DFT-HSE06 gives a Ge vacancy near the interface of HfO2 on Ge(001) (4.7 Å into the Ge from interface 1, the upper (001) face of Ge against HfO2, at a site bonded to 4 Ge) (remark: one site in one model; one charge is only metastable; this method missed its lab check) a transition level above valence band of Ge (+2/+1) of -0.34 eV, a transition level below conduction band of Ge (+2/+1) of 1.00 eV, a transition level above valence band of amorphous HfO2 (+2/+1) of 1.49 eV, a transition level below conduction band of amorphous HfO2 (+2/+1) of 4.06 eV, a transition level above valence band of Ge (+1/0) of -0.26 eV and a transition level below conduction band of Ge (+1/0) of 0.92 eV.
HISS gives a regular Ge-Ge bond near the interface of GeO₂ on Ge(001) after nitridation of the GeO₂, with 2 F atoms added (depth in Ge = 1.1 Å, relative to interface 2) (remark: one site in one model; a metastable level in HSE06; includes a wider rearrangement of the stack; the same calculation in HSE06 missed its lab check) a transition level above valence band of Ge (+2/+1) of 0.62 eV.